C6H8I4Hg2N2 (P-1) | PET-MAD-S 1.6+D3(BJ) (machine-learned potential) | average volume per atom: 17.7 A^3/atom
HgZn3S2Se2 (R3m), +1% biaxial strain in the (0001) plane | MACE-MPA-0 (machine-learned potential) | average volume per atom: 23.8 A^3/atom